zinc indium gallium telluride ZnInGaTe<sub>4</sub> (I-4, no. 82) | r²SCAN+rVV10 | single-axis rms displacement u<sub>rms</sub> (Zn, 298 K) 0.129 Å | single-axis rms displacement u<sub>rms</sub> (In, 298 K) 0.120 Å | single-axis rms displacement u<sub>rms</sub> (Ga, 298 K) 0.123 Å | single-axis rms displacement u<sub>rms</sub> (Te, 298 K) 0.117 Å
ilmenite-type ZnMnO<sub>3</sub> | r²SCAN+U | single-axis rms displacement u<sub>rms</sub> (Zn, 298 K) 0.077 Å | single-axis rms displacement u<sub>rms</sub> (Mn, 298 K) 0.057 Å | single-axis rms displacement u<sub>rms</sub> (O, 298 K) 0.072 Å
radium magnesium molybdenum oxide Ra<sub>2</sub>MgMoO<sub>6</sub> (Fm-3m, no. 225) | r2SCAN | single-axis rms displacement u<sub>rms</sub> (Ra, 298 K) 0.072 Å | single-axis rms displacement u<sub>rms</sub> (Mg, 298 K) 0.082 Å | single-axis rms displacement u<sub>rms</sub> (Mo, 298 K) 0.056 Å | single-axis rms displacement u<sub>rms</sub> (O, 298 K) 0.079 Å
Cu<sub>3</sub>AsSeS<sub>3</sub> (Cm, no. 8) | r2SCAN | single-axis rms displacement u<sub>rms</sub> (Cu, 298 K) 0.123 Å | single-axis rms displacement u<sub>rms</sub> (As, 298 K) 0.087 Å | single-axis rms displacement u<sub>rms</sub> (Se, 298 K) 0.098 Å | single-axis rms displacement u<sub>rms</sub> (S, 298 K) 0.098 Å
NiMn2O4 (Imma) | r²SCAN+U | single-axis rms displacement u<sub>rms</sub> (Ni, 298 K) 0.068 Å | single-axis rms displacement u<sub>rms</sub> (Mn, 298 K) 0.067 Å | single-axis rms displacement u<sub>rms</sub> (O, 298 K) 0.074 Å
cobalt triphosphide (Im-3, no. 204) | r2SCAN | single-axis rms displacement u<sub>rms</sub> (Co, 298 K) 0.049 Å | single-axis rms displacement u<sub>rms</sub> (P, 298 K) 0.058 Å
francium calcium hydride Fr<sub>2</sub>CaH<sub>4</sub> (I4/mmm, no. 139) | r2SCAN | single-axis rms displacement u<sub>rms</sub> (Fr, 298 K) 0.155 Å | single-axis rms displacement u<sub>rms</sub> (Ca, 298 K) 0.124 Å | single-axis rms displacement u<sub>rms</sub> (H, 298 K) 0.203 Å
ilmenite-type lithium niobate (R-3, no. 148) | r2SCAN | single-axis rms displacement u<sub>rms</sub> (Li, 298 K) 0.150 Å | single-axis rms displacement u<sub>rms</sub> (Nb, 298 K) 0.074 Å | single-axis rms displacement u<sub>rms</sub> (O, 298 K) 0.087 Å
La2O2(SeO4) (C2/c) | r2SCAN | single-axis rms displacement u<sub>rms</sub> (La, 298 K) 0.077 Å | single-axis rms displacement u<sub>rms</sub> (Se, 298 K) 0.077 Å | single-axis rms displacement u<sub>rms</sub> (O, 298 K) 0.102 Å
GdNa3Br6 (P21/c) | r²SCAN+rVV10 | single-axis rms displacement u<sub>rms</sub> (Na, 298 K) 0.209 Å | single-axis rms displacement u<sub>rms</sub> (Gd, 298 K) 0.134 Å | single-axis rms displacement u<sub>rms</sub> (Br, 298 K) 0.174 Å
Co(HSeO<sub>3</sub>)<sub>2</sub>·2H<sub>2</sub>O (P2<sub>1</sub>/c, no. 14) | r²SCAN+U+rVV10 | single-axis rms displacement u<sub>rms</sub> (Co, 298 K) 0.107 Å | single-axis rms displacement u<sub>rms</sub> (H, 298 K) 0.178 Å | single-axis rms displacement u<sub>rms</sub> (Se, 298 K) 0.114 Å | single-axis rms displacement u<sub>rms</sub> (O, 298 K) 0.139 Å
clinopyroxene CaZnGe<sub>2</sub>O<sub>6</sub> (C2/c, no. 15) | r2SCAN | single-axis rms displacement u<sub>rms</sub> (Ca, 298 K) 0.086 Å | single-axis rms displacement u<sub>rms</sub> (Zn, 298 K) 0.081 Å | single-axis rms displacement u<sub>rms</sub> (Ge, 298 K) 0.068 Å | single-axis rms displacement u<sub>rms</sub> (O, 298 K) 0.087 Å